First-principles data

Formula	Space group	System	Functional	Median speed of the phonons responsible for heat conduction along the easiest heat-flow direction [km s⁻¹]	Median heat-carrier lifetime in the most thermally conductive direction [ps]
Zr2La2O5Se2	I4/mmm, tetragonal	T = 300 K	DFT-r2SCAN	2.2	11